First-principles data

Pt3S4 (#12); rev-vdW-DF2; formation energy from the elements: -0.25 eV atom⁻¹